DFT results

Crystal	Symmetry	Case	Method	Remark	Result
BaSrMnO4	Pna21, No. 33	-	PBE+U	-	net magnetic moment μ 0.4 μB per atom
Sc3InN4	Pm-3m	-	GGA-PBE	-	average electron effective mass 0.31 m₀
2H-AlN	-	uniaxially strained by +1.5% along [11-20], zero transverse strain	GGA-PBEsol	-	E_strained − E_unstrained 2.646 meV atom⁻¹; σ_uniaxial (tensile > 0) 5.518 GPa
AgPd6AuSn4	P-3m1, No. 164	at 6 GPa	GGA-PBE	doubtful	electronic DOS in a window of about ±0.4 eV centered on the Fermi energy 0.355 states/eV per atom